Computed values

binary-encounter-Bethe (BEB) theory on Hartree-Fock orbitals with an ωB97M-V threshold run on gaseous AlMeCl, name: chloro(methyl)aluminium (remark: not checked against measurements) finished: total electron-impact ionization cross section at 50 eV = 9.30 Å², total electron-impact ionization cross section at 70 eV = 9.46 Å², total electron-impact ionization cross section at 100 eV = 8.89 Å², total electron-impact ionization cross section at 200 eV = 6.69 Å², total electron-impact ionization cross section at 500 eV = 3.77 Å², total electron-impact ionization cross section at 1000 eV = 2.24 Å²
ωB97X-D3(BJ) run on gaseous IrMe, name: methyliridium finished: zero-point energy = 0.954 eV, lowest harmonic wavenumber = 593 cm-1, highest harmonic wavenumber = 3125 cm-1